Calculated properties

Calculations on a Ga atom (with a share of the trapped electrons; neighbours O at 1.93, 1.98 and 1.98 Å; nearest metal In at 2.66 Å; 1.83 Å from the defect) at an O vacancy (charge 0; the missing O was bonded to 1 In and 2 Ga; nearest metals In at 1.8 Å, Ga at 1.8 Å, Ga at 3.0 Å, Ga at 3.1 Å and Ga at 3.5 Å) in amorphous InGaO_x (In/Ga = 1/5) with r2SCAN (remark: such values missed their lab check; a learned potential made the glass; the sign means little, as η is near 1) yield a NQCC C_Q for Ga-71 of 23.6 MHz and an electric-field-gradient (EFG) asymmetry η of 0.98.